Computed values

* β-Si3N4(10-10) slab capped with 4.5 NH2/nm² and 4.5 NH/nm², etch step (*N)3Si(OH) + H2O(g) + H2O(g) → (*N)2Si(OH)2 + *NH + H2O(g) (H2O breaking the Si-N back bond, with a second H2O as the proton's relay), lateral cell size: 1.32 nm²: HSE06-D3(BJ)//r2SCAN+rVV10 (remark: not checked against measurements; a better way to the gas may need less) desorption energy of the gas-phase product 0.31 eV
* amorphous SiO2 surface with an OH density of 4.1 nm⁻², reaction O-H* + O-Fe(C5H5)* → (O)2Fe* + CpH (later ligand exchange; following O-H* + FeCp2 → O-Fe(C5H5)* + CpH; the grafted Fe is bonded to one O and one OH of the surface), 1.45 nm² simulation cell: HSE06-D3(BJ)//r2SCAN+rVV10 (remark: not checked against measurements; may be largely strain; one patch of a glass that a learned potential made; the path was followed in a higher electronic state) product desorption energy 1.26 eV
* bare monoclinic WO3(001), etch step *W + *OH + HBr(g) → *W-Br + H2O(g) (HBr turning OH into H2O; once the site has reacted with 1 HBr), 1.08 nm² cell: r2SCAN+rVV10 (remark: not checked against measurements; a better way to the gas may need less) E_des of the gaseous product 1.22 eV
* amorphous HfO2 surface with an OH density of 6.7 nm⁻², etch step *Hf + *OH + HCl(g) → *Hf-Cl + H2O(g) (HCl turning OH into H2O), in-plane supercell area: 1.19 nm2: rev-vdW-DF2//r2SCAN+rVV10 (remark: not checked against measurements; a better way to the gas may need less; one patch of a glass that a learned potential made) E_des of the gaseous product 1.04 eV
* H/Si(100)-(2×1) with H-Si-Si-H dimers, etch step (*Si)2(*SiH)SiH + Br(g) → (*Si)2(*SiH)Si• + HBr(g) (Br• taking H), lateral cell size: 1.18 nm²: HSE06-D3(BJ)//r2SCAN+rVV10 with a ωB97M-V cluster correction (remark: not checked against measurements; the product is barely a minimum) desorption energy of the gas-phase product 0.16 eV
* Ge(100)-(2×1) bearing one H and one SH per dimer, with the SH groups lined up along one side of the row, etch step (*Ge)2(*GeH)Ge(SH) + HF(g) + H2O(g) → (*Ge)(*GeH)GeF(SH) + *GeH + H2O(g) (HF breaking the Ge-Ge back bond, with H2O as the proton's relay), at the site Ge, initially S at 2.26 Å and Ge at 2.45, 2.46, 2.50 Å, surface cell of 1.28 nm²: ωB97M-V//r2SCAN+rVV10 (remark: not checked against measurements; a better way to the gas may need less) E_des of the gaseous product 0.51 eV
* beta-Ga2O3(010) bearing 5.8 terminal OH/nm² and 5.8 bridging OH/nm², etch step *Ga + *OH + HBr(g) → *Ga-Br + H2O(g) (HBr turning OH into H2O), lateral cell size: 1.37 nm²: RPBE//r2SCAN+rVV10 (remark: not checked against measurements; a better way to the gas may need less) desorption energy of the gas-phase product 0.57 eV
* hydroxylated bixbyite In2O3(111) with 3.4 bridging OH/nm², reaction O-H* + (O)2InMe* → (O)3In* + CH4 (later ligand exchange; following O-H* + InMe3 → O-InMe2* + CH4 and then O-H* + O-InMe2* → (O)2InMe* + CH4; the grafted In is bonded to three O of the surface), 1.78 nm² simulation cell: HSE06-D3(BJ)//r2SCAN+rVV10 (remark: not checked against measurements; charge probably enters the slab's conduction band, so it's sensitive to the k-mesh and method; may be largely strain) product desorption energy 0.27 eV
* surface-fluorinated rutile TiO2(110) with F coverages of 5.2 nm⁻² (terminal) and 5.2 nm⁻² (bridging), etch step *TiF + *O + HF(g) + H2O(g) → *TiF-F + *O-H + H2O(g) (HF splitting its H-F bond over TiF and O, with H2O as the proton's relay), in-plane supercell area: 1.15 nm2: r2SCAN+rVV10 (remark: not checked against measurements; a better way to the gas may need less; sensitive to the slab's thickness; the product is barely a minimum; the surface is metastable, as it has a lower form) E_des of the gaseous product 0.70 eV